trigonal Tl2WO4 [P-3m1] by r2SCAN => electronic permittivity by r2SCAN 3.99
Cd6Te5S [Cm] by r2SCAN => electronic permittivity by r2SCAN 7.26
CsRbCuAs [Pmn21] by r2SCAN => electronic permittivity by r2SCAN 6.43
tetragonal Cu2CdSiSe4 [I-42m] by r2SCAN => electronic permittivity by r2SCAN 8.51
rhombohedral Zn2Ni(BF4)2F6 [R-3] by r2SCAN => electronic permittivity by r2SCAN 2.70
hexagonal CsRbPt [P63/mmc] by r2SCAN => electronic permittivity by r2SCAN 6.34
monoclinic CsOH·3H2O [P21/c] by r2SCAN => electronic permittivity by r2SCAN 2.32
triclinic HfGe2MoTe3O2F16 [P1] by r2SCAN => electronic permittivity by r2SCAN 3.14
cubic BeGa2O4 [Fd-3m] by r2SCAN => electronic permittivity by r2SCAN 3.57
triclinic KHg4Ga5Se6S6 [P1] by r2SCAN => electronic permittivity by r2SCAN 6.49
Mg2ZnBeTe4 [Pc] by r2SCAN => electronic permittivity by r2SCAN 6.05
rhombohedral InAl3O6 [R3] by r2SCAN => electronic permittivity by r2SCAN 3.42
rhombohedral Y2Mg2B2N5Cl [R-3m] by r2SCAN => electronic permittivity by r2SCAN 4.42
tetragonal Y2(AsO4)(PO4) [I-4m2] by r2SCAN => electronic permittivity by r2SCAN 3.22
monoclinic Na2ZnSiO4 [Pc] by r2SCAN => electronic permittivity by r2SCAN 2.64
triclinic Hf3Zr5O15 [P1] by r2SCAN => electronic permittivity by r2SCAN 5.63